With GAM, we obtain for SnGe₄Si (010) (space group No. 8) (slab thickness 6.1 Å, H-passivated) a VBM depth below vacuum of 4.6 eV.
With SevenNet-l3i5 (machine-learned potential), we obtain for Co₂Rh₃Ru₃ (11-20) (space group No. 166) (5.3 Å thick layer) a surface energy γ of 2.6 J/m^2.
With r2SCAN meta-GGA, we obtain for Zn₆Ti (space group No. 166) a volume per atom of 15 A^3/atom.
With HISS+SOC, we obtain for ZrCuTlSe₃ (110) (space group No. 63) (11.0 Å thick layer) a calculated band gap of 1.8 eV.
Calculations on Ga₄Sc₂La (100) (space group No. 71) (8.1 Å thick layer) with SG4 yield a DOS within ~0.2 eV of E_F of 0.968 states/eV per atom.
Calculations on CoRh₈ (001) (space group No. 139) (5.6 Å thick layer) with HSE06 hybrid DFT (remark: not the ground state) yield a calculated band gap of 0.0 eV.
With HSE06 hybrid DFT, we obtain for the Sn_{Ag}⁰ defect in SnAg₂Au₉ (space group No. 123) (24-site supercell) a DOS within ~0.4 eV of E_F of 0.274 states/eV per atom.
With SevenNet-l3i5 (machine-learned potential), we obtain for Hf₃BSe₃ (space group No. 11) a shear modulus (VRH average) of 45.73 GPa, a Hill-averaged Young's modulus of 115.3 GPa, a ν_VRH of 0.261, an aggregate compressional wave velocity V_P of 3.902 km/s, a polycrystalline transverse sound velocity of 2.221 km/s and a Debye temperature (elastic) of 270.6 K.